First-principles data

DFT-PBE predicts that hexagonal KPb₂PCl₂ (P-6m2, No. 187) (pressure: 8 GPa) has a mean atomic volume of 25.0 Å³ per atom.

HSE06@PBE gives orthorhombic YF₃ (Pnma, No. 62) ((001) in-plane biaxial strain of +4.5%, no out-of-plane cell relaxation) a calculated E_g (direct) of 9.338 eV.

DFT (LDA) gives rhombohedral TaWCSi (R3m, No. 160) (under biaxial strain of -2% in the (0001) plane) a density of states N(E) averaged over approximately E_F ± 0.2 eV of 0.755 states/eV per atom and an avg. Fermi velocity v_F of 4.172 10⁵ m/s.

DFT (LDA) predicts that rhombohedral Cd₂AsBr (R3m, No. 160) has a frequency of the lowest Γ-point optical mode (negative values denote imaginary frequencies) of 28.98 cm^-1.